DFT results

Task: estimate the DFT (r2SCAN) result for hexagonal Fe2Co19Pd9 [P-62m] (pair in the middle configuration).
Answer: minimum distance between the two iron atoms 4.351 Å

Q: What does DFT (r2SCAN) give for Mg2Zn5FeSe4Te4 [Cm] (close pair)?
A: The minimum distance between the two iron atoms is 3.995 Å.